At the HSE06 level, Y2OSeF2 (space group R-3m) (remark: without LO-TO splitting) shows a top optical phonon of 560 cm⁻¹. According to PBEsol, Na2MoOBr5 (space group I4mm) (remark: not the ground state) has a lowest optical phonon at the zone centre (negative if imaginary) of -46.84 cm⁻¹. According to r2SCAN, HfPdAgGa (space group F-43m) has a density of 11.42 g/cm³, a mean distance to the nearest neighbour of 2.795 Å, a lattice constant a of 6.455 Å and a mean distance from the Ga site to its 8 nearest neighbours of 2.795 Å. According to LDA, MgMoN2 (space group P63/mmc) (-3% biaxial strain in the (10-10) plane) has a calculated band gap of 0.7 eV.